Computed values

Compound, Space group, Method, Result
monoclinic K₂PmDySe₄, P2/m, r2SCAN+rVV10 shifted to the HSE06 gap, refractive index at 589 nm (perpendicular to the ab plane) 2.32; refractive index at 589 nm (along b) 2.51; refractive index at 589 nm (along a) 2.51
orthorhombic GeS, Pmma, r2SCAN+rVV10, nearest neighbours (Ge–S) 2.24 Å
tetragonal CsRb₂CdH₅, I4/mcm, r2SCAN, energy of formation -0.26 eV per atom
cubic ordered Mg₀.₂₅Hg₀.₇₅Se, P4̄3m, r2SCAN+rVV10 shifted to the HSE06 gap, direct absorption at 589 nm 9.6 per μm; efficiency of an ideal solar cell 0.5 μm thick by direct absorption 24.4 %